TaH3 on Si-terminated TaSi2(10-12) / rev-vdW-DF2 (remark: the surface itself rearranges) / shortest Ta-Si distance (adsorbate Ta, surface Si): 2.53 angstrom / nearest-neighbor distance from adsorbate Ta to surface Ta: 2.78 angstrom / shortest H-Ta distance (adsorbate H, surface Ta): 1.92 angstrom / maximum Ta–H bond distance in the adsorbate: 2.10 angstrom